First-principles data

DFT (PBEsol) run on Al2SiSe in I-42d, (110) surface, 6.0 Å film finished: surface energy = 0.78 J/m^2
r2SCAN meta-GGA run on (010) Pt5Al surface in Cmmm, No. 65, t_film = 17.5 Å finished: surface energy = 1.82 J/m^2
DFT (PBEsol) run on (10-10) GdAgSi surface in P-62m, No. 189, t_film = 12.1 Å finished: surface energy = 1.57 J/m^2
AM05 run on (101) Co2Pt3Cu surface in P4/mmm, No. 123, t_film = 5.2 Å (remark: doubtful: it includes the strain energy of another functional's geometry) finished: surface energy = 2.44 J/m^2
optB88-vdW run on (110) CsCl-type OsAl surface, t_film = 8.5 Å finished: surface energy = 2.50 J/m^2
r2SCAN meta-GGA run on (110) K2Li2SnTe4 surface in Fmm2, No. 42, t_film = 17.3 Å (remark: doubtful: it includes the strain energy of another functional's geometry) finished: surface energy = 0.23 J/m^2
EAM (force field) run on (11-20) Pt3Cu4Al surface in R3m, No. 160, t_film = 6.8 Å finished: surface energy = 1.91 J/m^2
WC run on (010) AgCdGaTe3 surface in Cm, No. 8, t_film = 4.4 Å (remark: doubtful: it includes the strain energy of another functional's geometry) finished: surface energy = 0.27 J/m^2
HSE06 hybrid DFT run on (010) V2Rh3 surface in Immm, No. 71, t_film = 3.6 Å (remark: doubtful: it includes the strain energy of another functional's geometry) finished: surface energy = 2.17 J/m^2
DFT-LDA run on (10-10) In5Sn surface in R32, No. 155, t_film = 8.2 Å (remark: doubtful: it includes the strain energy of another functional's geometry) finished: surface energy = 0.55 J/m^2
r2SCAN meta-GGA run on ScHfN2 in P4/mmm, (110) surface, 9.0 Å film finished: surface energy = 1.57 J/m^2
HSE06 hybrid DFT run on (110) Ru3Ir2NiAl2 surface in P4/mmm, No. 123, t_film = 7.7 Å (remark: doubtful: it includes the strain energy of another functional's geometry) finished: surface energy = 2.79 J/m^2
HSE06 hybrid DFT run on (110) LaNb2O6 surface in C2/m, No. 12, t_film = 7.3 Å (remark: doubtful: it includes the strain energy of another functional's geometry) finished: surface energy = 0.65 J/m^2
r2SCAN+SOC run on (010) Ca4PBr5 surface in C2/m, No. 12, t_film = 6.2 Å (remark: doubtful: it includes the strain energy of another functional's geometry) finished: surface energy = 0.62 J/m^2
HSE06 hybrid DFT run on IrSnSe in P21/c, (001) surface, 8.9 Å film (remark: doubtful: it includes the strain energy of another functional's geometry) finished: surface energy = 1.10 J/m^2
DFT (PBEsol) run on (100) Zn2InAl2 surface in I4/mmm, No. 139, t_film = 5.9 Å finished: surface energy = 0.96 J/m^2
PET-OMat-S (machine-learned potential) run on Ti5In4Ga in P4/mmm, (110) surface, 6.2 Å film finished: surface energy = 1.17 J/m^2
HSE06 hybrid DFT run on (100) LaAuO3 surface in P21/m, No. 11, t_film = 15.3 Å finished: surface energy = 0.60 J/m^2
optPBE-vdW run on Hf3Pt2NiAl3 in P-62m, (10-10) surface, 6.1 Å film (remark: doubtful: it includes the strain energy of another functional's geometry) finished: surface energy = 2.12 J/m^2
PET-OMAD-S (machine-learned potential) run on (110) Sr2Ag surface in C2/m, No. 12, t_film = 12.0 Å finished: surface energy = 0.47 J/m^2
HSE06 hybrid DFT run on (100) RbAg2Cl3 surface in Immm, No. 71, t_film = 8.5 Å finished: surface energy = 0.21 J/m^2
HSE06 hybrid DFT run on (10-10) CaC6 surface in R-3m, No. 166, t_film = 6.2 Å (remark: doubtful: it includes the strain energy of another functional's geometry) finished: surface energy = 2.65 J/m^2
r2SCAN meta-GGA run on Rh5Sn in Cmmm, (010) surface, 17.4 Å film finished: surface energy = 2.61 J/m^2
PET-OMat-S (machine-learned potential) run on (11-20) HfZr3Sb2P2 surface in P3m1, No. 156, t_film = 5.7 Å finished: surface energy = 1.43 J/m^2
optB88-vdW run on (010) CuMoO4-III surface, t_film = 9.7 Å (remark: not the ground state; doubtful: it includes the strain energy of another functional's geometry) finished: surface energy = 0.98 J/m^2
DFT-LDA run on (010) Pb4S3Se surface in P21/m, No. 11, t_film = 6.3 Å (remark: doubtful: it includes the strain energy of another functional's geometry) finished: surface energy = 0.56 J/m^2
r2SCAN+SOC run on (100) Pd2Au2Bi surface in P4/mbm, No. 127, t_film = 7.2 Å (remark: doubtful: it includes the strain energy of another functional's geometry) finished: surface energy = 0.76 J/m^2
r2SCAN meta-GGA run on (010) Sc2MnRh3 surface in Cmmm, No. 65, t_film = 6.6 Å (remark: doubtful: it includes the strain energy of another functional's geometry) finished: surface energy = 1.90 J/m^2
DFT (PBEsol) run on (101) InBi surface in P4/nmm, No. 129, t_film = 6.9 Å finished: surface energy = 0.33 J/m^2
HSE06 hybrid DFT run on (100) Rh4Ni surface in I4/m, No. 87, t_film = 8.8 Å (remark: doubtful: it includes the strain energy of another functional's geometry) finished: surface energy = 2.74 J/m^2
EAM (force field) run on Co3PdNi in R3m, (11-20) surface, 8.9 Å film finished: surface energy = 1.96 J/m^2
DFT (PBEsol) run on Y3Co2Ni in P4/mmm, (110) surface, 7.0 Å film finished: surface energy = 1.45 J/m^2